DFT results

HSE run on beta-trisilicon tetranitride, complex formed by C at the N position and a N vacancy defect (C_N–Vac_N), charge +1, spin 1/2, on the N site with 3 Si at a mean 1.74 Å and the N site with 3 Si at a mean 1.74 Å, about C1 symmetry, nucleus: Si with 4 N at 1.72 to 1.75 Å, 4.47 Å from the atom with the most spin (remark: this charge is never the stable one; the isotropic part lacks core polarization) finished: isotropic HFCC of ²⁹Si = -6.87 MHz, A_dip(²⁹Si) (A∥ = A_iso + 2A_dip) = -0.78 MHz
DFT-LDA run on ZrO2:Ba (Pca2₁, 3.12% cation-site substitution, 1.56% of O sites vacant for charge balance), (111) film, in-plane biaxial strain -2%, a single quasi-random Zr31BaO63 configuration (remark: not checked against measurements) finished: cell length a = 5.189 angstrom, b lattice parameter = 4.981 angstrom, cell length c = 5.016 angstrom
PBE0-D3(BJ)//ωB97X-D3(BJ) run on gas-phase ligand-exchange reaction IrCl3 + Zn(C2H5)2 → Ir(C2H5)Cl2 + Zn(C2H5)Cl (remark: not checked against measurements; a species has a lower, rearranged form; strong spin-orbit coupling is left out) finished: heat of reaction ΔH at 298 K = -175.3 kJ mol⁻¹
LAK on r2SCAN geometries run on a-InZnO (In:Zn = 1:5), O atom (bonded to 2 In and 3 Zn at 1.99 to 2.60 Å), defect-free, melt-quenched sample 1 (remark: such values missed their lab check; a learned potential made the glass; the sign means little, as η is near 1) finished: ¹⁷O quadrupole coupling C_Q (eQV_zz/h) = -2.75 MHz